Simulation summary

amorphous HfO2 with 6.7 OH per 100 Å² of surface, reaction C7H18NO3Si* + H* → C7H19NO3Si at a full inhibitor layer of (3-aminopropyl)triethoxysilane (bound by APTES + H* → SiC7H18NO2* + C2H6O; 1.7 per nm²), surface cell area 1.19 nm² | transition-state theory on HSE06-D3(BJ)//r²SCAN+rVV10 (remark: r2SCAN+rVV10 missed its lab check on layers' densities and losses; one patch of a glass that a learned potential made; the loss may only thin the layer; the reference surface relaxed to a lower form) | log10 of the net rate per site in s⁻¹, ignoring competing reactions (150 °C): -25.3 | log10 of the net rate per site in s⁻¹, ignoring competing reactions (250 °C): -16.1 | log10 of the net rate per site in s⁻¹, ignoring competing reactions (350 °C): -9.9 | log10 of the net rate per site in s⁻¹, ignoring competing reactions (450 °C): -5.4
W (110), bare, reaction [C8H18O3P]H* + HfCl4 → [C8H18O3P]HfCl3* + HCl at a full inhibitor layer of octylphosphonic acid (bound by OctPO3H2 → PC8H18O3* + ½ H2; 5.4 per nm²), in-plane cell area 1.48 nm², pressure of the gas 10 Pa | transition-state theory on optB88-vdW//r²SCAN+rVV10 (remark: not checked against measurements; from a constrained structure, not a true saddle; the final products' energy is unknown; with estimated vibrations) | log10 of the net rate per site in s⁻¹, ignoring competing reactions (150 °C): -48.5 | log10 of the net rate per site in s⁻¹, ignoring competing reactions (250 °C): -39.5 | log10 of the net rate per site in s⁻¹, ignoring competing reactions (350 °C): -33.3
bare Ru(0001), reaction Ru(acac)2(CO)2 → Ru(acac)(CO)2* + acac* (Ru(acac)2(CO)2 = bis(acetylacetonato)dicarbonylruthenium) at a full inhibitor layer of acetic acid (bound by AcOH → C2H3O2* + ½ H2; 7.6 per nm²), less one molecule per cell,, 1.57 nm² cell, gas at 10 Pa | transition-state theory on r²SCAN+rVV10 (remark: not checked against measurements; a surface atom is drawn up, over an unknown barrier; from a constrained structure, not a true saddle; its electronic state is in doubt; the final products' energy is unknown; with estimated vibrations) | log10 of the net rate per site in s⁻¹, ignoring competing reactions (150 °C): -62.1 | log10 of the net rate per site in s⁻¹, ignoring competing reactions (250 °C): -50.9 | log10 of the net rate per site in s⁻¹, ignoring competing reactions (350 °C): -43.3
Cu (111), bare, reaction C12H28NSi* + H2O → SiMe2(nOct)(NMe2) + OH* at a full inhibitor layer of (dimethylamino)dimethyl(octyl)silane (bound by SiMe2(nOct)(NMe2) → SiC12H28N* + ½ H2; 1.3 per nm²), in-plane cell area 1.48 nm², pressure of the gas 10 Pa | transition-state theory on r²SCAN+rVV10 (remark: this method missed its lab check on layers' densities and losses; crowded by its periodic images) | log10 of the net rate per site in s⁻¹, ignoring competing reactions (150 °C): -5.6 | log10 of the net rate per site in s⁻¹, ignoring competing reactions (250 °C): -4.3 | log10 of the net rate per site in s⁻¹, ignoring competing reactions (350 °C): -3.4 | log10 of the net rate per site in s⁻¹, ignoring competing reactions (450 °C): -2.7
α-cristobalite SiO2(101) slab terminated with NH2 at 4.9 groups/nm², reaction N-H* + MoOCl4 → N-MoOCl3* + HCl, in-plane cell area 1.63 nm², pressure of the gas 10 Pa | transition-state theory on r²SCAN+rVV10 (remark: this method missed its lab check on sticking probabilities; the adsorbed by-product has given its proton to another atom; the slab has a lower form; the surface is metastable, as it has a lower form) | log10 of the net rate per site in s⁻¹, ignoring competing reactions (150 °C): 3.2 | log10 of the net rate per site in s⁻¹, ignoring competing reactions (250 °C): 2.7 | log10 of the net rate per site in s⁻¹, ignoring competing reactions (350 °C): 2.1 | log10 of the net rate per site in s⁻¹, ignoring competing reactions (450 °C): 1.6
TiN(100) (clean surface), reaction C2H5S* → C2H5* + S* at a full inhibitor layer of diethyl sulfide (bound by Et2S → C2H5S* + C2H5*; 2.2 per nm²), surface cell area 1.78 nm² | transition-state theory on r²SCAN+rVV10 (remark: this method missed its lab check on layers' densities and losses; the product can fall back, so it assumes a further step that takes 1 s; the products may lie far above their lowest places; the reference surface relaxed to a lower form; with estimated vibrations) | log10 of the net rate per site in s⁻¹, ignoring competing reactions (150 °C): -5.7 | log10 of the net rate per site in s⁻¹, ignoring competing reactions (250 °C): -4.5 | log10 of the net rate per site in s⁻¹, ignoring competing reactions (350 °C): -3.8 | log10 of the net rate per site in s⁻¹, ignoring competing reactions (450 °C): -3.3
amorphous Al2O3 with 7.2 OH per 100 Å² of surface, reaction O-H* + MoCl5 → O-MoCl4* + HCl at a full inhibitor layer of phenylphosphonic acid (bound by PhPO3H2 + OH* → PC6H6O3* + H2O; 3.6 per nm²), less one molecule per cell,, in-plane cell area 1.11 nm², pressure of the gas 10 Pa | transition-state theory on HSE06-D3(BJ)//r²SCAN+rVV10 (remark: not checked against measurements; one patch of a glass that a learned potential made; the slab has a lower form; with estimated vibrations) | log10 of the net rate per site in s⁻¹, ignoring competing reactions (250 °C): -2.9 | log10 of the net rate per site in s⁻¹, ignoring competing reactions (400 °C): -2.8 | log10 of the net rate per site in s⁻¹, ignoring competing reactions (550 °C): -2.6
Si(100)-2×1 fully covered by H–Si–Si–NH2 dimers with the same orientation along the row, reaction N-H* + HfCp(NMe2)3 → N-Hf(NMe2)3* + CpH (HfCp(NMe2)3 = (cyclopentadienyl)tris(dimethylamido)hafnium), in-plane cell area 1.18 nm², pressure of the gas 10 Pa | transition-state theory on optB88-vdW//r²SCAN+rVV10 (remark: r2SCAN+rVV10 missed its lab check on sticking probabilities; a higher saddle may lie on the way; crowded by its periodic images; with estimated vibrations) | log10 of the net rate per site in s⁻¹, ignoring competing reactions (150 °C): -11.1 | log10 of the net rate per site in s⁻¹, ignoring competing reactions (250 °C): -9.9 | log10 of the net rate per site in s⁻¹, ignoring competing reactions (350 °C): -9.1 | log10 of the net rate per site in s⁻¹, ignoring competing reactions (450 °C): -8.5